crystal	space group	system	method	remark	result
La₅B₂N₄O₂	P-1, #2	F substitutional on O (F_O), 1 in 4	HSE06	-	DOS within ~0.4 eV of E_F 0.195 states/eV per atom
In₆Se₃S₂	C2/m, #12	neutral S vacancy defect (v_S), 33-atom cell	PBEsol	-	DOS within ~0.4 eV of E_F 0.250 states/eV per atom
Sc₈As₃Te₃Se	R-3m, #166	neutral H at an interstitial site (Hᵢ), 30-atom cell	PBEsol	-	DOS within ~0.4 eV of E_F 0.536 states/eV per atom
Cu₃AsS₄	P-43m, #215	Ni substitutional on Cu (Ni_Cu), 1 in 12	r²SCAN	-	DOS within ~0.4 eV of E_F 0.392 states/eV per atom
intermetallic Mg₃Y₃Zn₂Al	P31m, #157	neutral Al-on-Mg antisite defect (Al_Mg), 27-atom cell	rev-vdW-DF2	-	DOS within ~0.4 eV of E_F 0.659 states/eV per atom
Zr4AlGe7	C2	neutral Ge vacancy (site 3 of 5), 48-atom cell	PBEsol	doubtful: it relaxed to a cell whose proportions differ from the given one's by over 8%	DOS within ~0.4 eV of E_F 0.279 states/eV per atom
intermetallic Y₃Cu₈Ga	Cm, #8	Ta substitutional on Y (Ta_Y) (next to 12 Cu, 1 Ga and 3 Y), 1 in 9	rev-vdW-DF2	-	DOS within ~0.4 eV of E_F 0.583 states/eV per atom
Sc₅Ge₃ (scandium germanide)	P6₃/mcm, #193	Ru substitutional on Ge (Ru_Ge), 1 in 12	v2-sregTM	-	DOS within ~0.4 eV of E_F 0.649 states/eV per atom
Nb5Pt3O	P63/mcm	neutral O vacancy, 36-atom cell	OFR2	-	DOS within ~0.4 eV of E_F 0.740 states/eV per atom
C11b AlCr₂	-	Si substitutional on Cr (Si_Cr), 1 in 18	PBEsol	-	DOS within ~0.4 eV of E_F 0.772 states/eV per atom
Sn₃Zn₃Ta₂ZrMg₃	P-1, #2	-	r²SCAN	-	DOS within ~0.4 eV of E_F 0.477 states/eV per atom; Voigt–Reuss–Hill shear modulus 54.66 GPa; aggregate Young's modulus Y (VRH) 138.2 GPa; ω_max(Γ) of the simulation cell 319.8 cm^-1; ΔH_mix relative to MgZrZnSn (Pmmm) and MgTaZnSn (Pmmm) 2.226 meV per atom; VRH Poisson's ratio 0.264
Ca₂TaPt₃Si₄ (calcium tantalum platinum silicide)	P-4m2, #115	-	r²SCAN	-	DOS within ~0.4 eV of E_F 0.372 states/eV per atom
CaCu₂O₃ (calcium copper oxide)	Pmmn, #59	Nb substitutional on Ca (Nb_Ca), 1 in 8	vdW-DF2	-	DOS within ~0.4 eV of E_F 0.347 states/eV per atom
La₉In₃C₂ (lanthanum indium carbide)	P-3m1, #164	-	r2SCAN+SOC	-	DOS within ~0.4 eV of E_F 0.757 states/eV per atom
VCr3	P4/mmm	Mo substituting for V, 1 in 8	N12	-	DOS within ~0.4 eV of E_F 0.690 states/eV per atom
Pd₂CaGeSi	P4/nmm, #129	neutral Pd vacancy defect (v_Pd) (5-fold site), 30-atom cell	optB88-vdW	-	DOS within ~0.4 eV of E_F 0.480 states/eV per atom